First-principles data

crystal, space group, functional, G [GPa], elastic modulus [GPa], lab value
orthorhombic NiPd11Tl4H3, Pmmm, r2SCAN, 47, 127, -
tetragonal ZrMnPd6, P4/mmm, r2SCAN, 64, 170, -
inverse spinel CuFe2O4, Imma, r2SCAN+U, 67, 179, "CuFe2O4 (phase not stated): Young's modulus 150 GPa (298 K, approximate)"
trigonal Na2MgSc2Te5, P3m1, r2SCAN, 17, 43, -
tetragonal Mn4Ni2Pt2B, P4/mmm, r2SCAN, 68, 179, -
rhombohedral KMoAsS, R3m, r2SCAN+rVV10, 45, 112, -
trigonal Cr5Po2Te6, P-3m1, r2SCAN, 22, 57, -
rhombohedral Ba6SrI14, R-3, r2SCAN, 7, 20, -
Ba6Ni3ScHfOsO18, R3m, r2SCAN, 76, 194, -
orthorhombic ZrMnSi2, Immm, r2SCAN, 111, 261, -
monoclinic Li2Ti3VN6, C2/m, PBEsol, 175, 415, -
monoclinic Fe5Co2Al7, C2/m, r2SCAN, 100, 245, -
monoclinic FeB3, C2/m, r2SCAN, 130, 324, -
orthorhombic Pd2GaAs, Pmn21, r2SCAN, 47, 126, -
orthorhombic Cu2In2O5, P21212, r2SCAN+U, 60, 160, -
rhombohedral ordered PaSe0.8S0.2, R-3m, r2SCAN, 38, 101, -